DFT results

(110)-oriented Ti4AgAl5 surface (space group P4/mmm, #123), 4.0 Å slab by GGA-PBEsol -> E_vac − EF 3.9 eV
FePt4Ni3 (space group I4/mmm) by GGA-PBEsol -> magnetization M 0.8 μ_B/atom
In3AlP3Sb (space group Cm, #8), neutral H in an interstitial position, 32 atoms/cell by vdW-DF3-opt2 -> calculated widest band gap in the vicinity of the Fermi level 0.212 eV, calculated ε(lowest unoccupied) − ε(highest occupied) 0.000 eV
NbRuC (space group P4/nmm, #129) by PET-OMat-S (machine-learned potential) -> B0 274 GPa
L10 NiCu, Pd dopant on a Ni site, 1 out of 16 by r2SCAN meta-GGA -> electronic density of states near the Fermi level (within about 0.4 eV) 1.387 states/eV per atom
CaY2Au3 (space group P4/mmm, #123), Ni dopant on an Au site (14-fold site), 1 out of 12 by r2SCAN+rVV10 -> electronic density of states near the Fermi level (within about 0.4 eV) 0.563 states/eV per atom
Au4Ag5In (space group C2/m), (100) surface, 7.2 Å film by GGA-PBEsol -> surface energy σ 1.2 J/m²
SrS2 (space group C2/c), neutral Sr vacancy, 24-atom cell by r2SCAN meta-GGA -> average outward relaxation of the first-neighbor shell around the defect 0.021 angstrom, largest atomic shift in the host crystal 0.132 angstrom
W6Mo (space group I4/mmm) by EAM (force field) -> B0 299 GPa
Ca2CuO2Cl2 (space group I4/mmm) by r2SCAN meta-GGA -> formation energy per atom -2.3 eV atom⁻¹
Y3C2, film with its surfaces parallel to the (11-20) planes, ≈7-Å-thick layer by GGA-PBEsol -> E_vac − EF 2.5 eV
(100)-oriented RbBa2TaO5 surface (space group Immm, #71), 8.1 Å slab by GGA-PBEsol -> electron affinity 1.0 eV